monoclinic Ag3In2GaO6 (space group No. 12)
functional: MACE-MPA-0 (machine-learned potential)
atomic volume: 14.5 Å^3/atom

tetragonal BeZn2CdS4 (space group No. 111)
functional: r2SCAN meta-GGA
atomic volume: 19.5 Å^3/atom

hexagonal Sc3NiGa3Ge2 (space group No. 189)
functional: HSE06 hybrid DFT
atomic volume: 16.8 Å^3/atom

hexagonal V4SiC2P (space group No. 187)
functional: DFT (PBEsol)
atomic volume: 10.9 Å^3/atom

Ni7Al (space group I4/mmm), +1.5% biaxial strain in the (100) plane
functional: PET-OMat-S (machine-learned potential)
atomic volume: 11.1 Å^3/atom

monoclinic HgTl2PbCl4 (space group No. 12)
functional: r2SCAN+SOC
atomic volume: 30.8 Å^3/atom

Zr3RuZn2 (space group P4/mmm)
functional: PET-OMat-S (machine-learned potential)
atomic volume: 18.3 Å^3/atom

tetragonal Si5C (space group No. 119), P = 2.5 GPa
functional: DFT (PBEsol)
atomic volume: 16.0 Å^3/atom